Computed values

Task: estimate the HSE06 hybrid DFT result for Al₃Co₄Ta (I4/mmm, no. 139).
Answer: density of states within about 0.4 eV of the Fermi level 0.271 states/eV per atom, spin polarisation near the Fermi level -16.42 % and largest spin moment on one atom 1.024 μB

Q: What does HSE06 hybrid DFT give for the Ga_Pt defect in ZnPtRhHf (I-4m2, no. 119) (1 in 8)?
A: The density of states within about 0.4 eV of the Fermi level is 0.302 states/eV per atom.

Task: estimate the r2SCAN+rVV10 result for CuCr₂V₆Ti₆ (Fmmm, no. 69) (remark: doubtful).
Answer: density of states within about 0.4 eV of the Fermi level 1.166 states/eV per atom, spin polarisation near the Fermi level -20.30 % and largest spin moment on one atom 2.622 μB

Q: What does DFT-LDA give for neutral vanadium on the Mo site in CrMoV₂ (Fm-3m, no. 225) (32-atom cell)?
A: The density of states within about 0.4 eV of the Fermi level is 1.040 states/eV per atom.

Q: What does r2SCAN meta-GGA give for the Sc_Nb defect in C40 NbSi₂ (P6₂22, no. 180) (11.1% Sc)?
A: The density of states within about 0.4 eV of the Fermi level is 0.274 states/eV per atom.

Task: estimate the MS1 result for the Ni_Pd defect (site 1 of 2) in PdCo (P-6m2, no. 187) (25% Ni).
Answer: density of states within about 0.4 eV of the Fermi level 0.701 states/eV per atom, spin polarisation near the Fermi level -45.35 %, net spin moment of the cell 8.924 μB and largest spin moment on one atom 1.913 μB

Q: What does r2SCAN+SOC give for Sn₃AlCu₄La₂ (P-4m2, no. 115)?
A: The density of states within about 0.4 eV of the Fermi level is 0.373 states/eV per atom.

Q: What does mBEEF give for Ge4Si11C (Cm)?
A: The density of states within about 0.4 eV of the Fermi level is 0.041 states/eV per atom.

Q: What does TASK give for the Ag_Pd defect (site 1 of 2) in AuPd₅Sr₈ (I-4, no. 82) (10% Ag)?
A: The density of states within about 0.4 eV of the Fermi level is 0.471 states/eV per atom.

Task: estimate the HSE06 hybrid DFT result for PbAgCs₂Cl₆ (I4/mmm, no. 139).
Answer: density of states within about 0.4 eV of the Fermi level 0.123 states/eV per atom

Q: What does HISS give for Au substituting for Pd (next to 7 Mg, 6 Pd and 1 Sn) in Mg5Pd6Sn (P2/m) (1 in 12)?
A: The density of states within about 0.4 eV of the Fermi level is 0.289 states/eV per atom.

Q: What does DFT-LDA give for the neutral Asᵢ defect in GaIn₄AsSb₄ (R3m, no. 160) (30-atom cell) (remark: doubtful: a missing or small moment may come from starting with too little spin, or none)?
A: The density of states within about 0.4 eV of the Fermi level is 0.149 states/eV per atom.

Q: What does r2SCAN meta-GGA give for the neutral v_Hf defect (site 3 of 3) in Al₂NbHf₃C₂ (P3m1, no. 156) (32-atom cell)?
A: The density of states within about 0.4 eV of the Fermi level is 0.469 states/eV per atom.

Q: What does r2SCAN+SOC give for Sr substituting for Y in YCu2Ga2 (I4/mmm) (1 in 5) (remark: doubtful: the average over energy may be far from the value at the Fermi level itself, and can even change the other way)?
A: The density of states within about 0.4 eV of the Fermi level is 0.461 states/eV per atom.

Task: estimate the TM result for the As_P defect in CdPd₅P (P4/mmm, no. 123) (1 in 4).
Answer: density of states within about 0.4 eV of the Fermi level 0.433 states/eV per atom

Task: estimate the LDA+SOC result for Au₂Nb₃ (I4/mmm, no. 139).
Answer: density of states within about 0.4 eV of the Fermi level 0.663 states/eV per atom

Task: estimate the DFT (PBEsol) result for Cr substituting for Mo in Mo2Si (I4/mcm) (1 in 16).
Answer: density of states within about 0.4 eV of the Fermi level 0.761 states/eV per atom

Q: What does r2SCAN+SOC give for Sn₇Ir₅ (I4mm, no. 107)?
A: The density of states within about 0.4 eV of the Fermi level is 0.363 states/eV per atom.

Task: estimate the DFT (PBEsol) result for AlGaIn₄N₃As₃ (Cm, no. 8).
Answer: density of states within about 0.4 eV of the Fermi level 0.193 states/eV per atom and energy of mixing from Ga5AlN3As3 and In5AlN3As3 in the P31m structure -37.27 meV/atom

Q: What does r2SCAN+rVV10+SOC give for a neutral Ca vacancy in Ca2MgGa3Al4 (P-4m2) (30-atom cell)?
A: The density of states within about 0.4 eV of the Fermi level is 0.243 states/eV per atom.

Task: estimate the r2SCAN+SOC result for the neutral Hᵢ defect in Y₈GeAs₃Te₃ (R-3m, no. 166) (30-atom cell).
Answer: density of states within about 0.4 eV of the Fermi level 0.391 states/eV per atom

Task: estimate the DFT (PBEsol) result for the Ta_V defect (site 1 of 2) in RuV₃ (Cmcm, no. 63) (4.17% Ta).
Answer: density of states within about 0.4 eV of the Fermi level 0.685 states/eV per atom

Q: What does r2SCAN meta-GGA give for Si substituting for Ga in LaRu2Ga3 (P6/mmm) (1 in 18)?
A: The density of states within about 0.4 eV of the Fermi level is 0.743 states/eV per atom.

Task: estimate the rev-vdW-DF2 result for the neutral Pd_Mo defect (next to 1 Mo and 11 Pd) in Pd₁₃Mo₃ (Amm2, no. 38) (32-atom cell).
Answer: density of states within about 0.4 eV of the Fermi level 0.997 states/eV per atom

Task: estimate the HSE12s result for the Ga_Ge defect in GeSi₄C₄Sn (Cm, no. 8) (1 in 5).
Answer: density of states within about 0.4 eV of the Fermi level 0.077 states/eV per atom

Task: estimate the DFT (PBEsol) result for In substituting for Sn in NiCuSn4 (P4/mmm) (1 in 16).
Answer: density of states within about 0.4 eV of the Fermi level 0.398 states/eV per atom

Q: What does TM give for the In_Mg defect in Pd₆TaMg (P4/mmm, no. 123) (1 in 4)?
A: The density of states within about 0.4 eV of the Fermi level is 0.451 states/eV per atom.

Q: What does HSE06 hybrid DFT give for a neutral In-on-Sb antisite (4-fold site) in Au5Ag2In6Sb2 (P1) (30-atom cell)?
A: The density of states within about 0.4 eV of the Fermi level is 0.282 states/eV per atom.

Q: What does AM05 give for AlCuNi₂ (R-3m, no. 166)?
A: The density of states within about 0.4 eV of the Fermi level is 1.115 states/eV per atom and the largest spin moment on one atom is 0.000 μB.

Q: What does MS-PBEl give for GaCu₄P₁₀ (R3m, no. 160)?
A: The density of states within about 0.4 eV of the Fermi level is 0.339 states/eV per atom.

Q: What does DFT (PBEsol) give for a neutral Ni vacancy in IrCo2Ni (I-4m2) (32-atom cell)?
A: The density of states within about 0.4 eV of the Fermi level is 1.532 states/eV per atom, the spin polarisation near the Fermi level is -17.71 %, the net spin moment of the cell is 29.86 μB and the largest spin moment on one atom is 1.796 μB.

Task: estimate the rev-vdW-DF2 result for the Ti_W defect in W₂TaHfSi₂ (Fmm2, no. 42) (25% Ti).
Answer: density of states within about 0.4 eV of the Fermi level 0.658 states/eV per atom